Formula  Space group  Case  Functional  Remark  Density of states within about 0.4 eV of the Fermi level [states/eV per atom]
blue gold (AuIn2)  -  Mn substitutional on Au, 1 in every 8 substituted  LDA  doubtful: a missing or small moment may come from starting with too little spin, or none  0.458
Sr3Mg3Ga8 intermetallic  C2/m  neutral Mg antisite on the Sr site (site 1 of 2), 28-atom supercell  rSCAN  -  0.301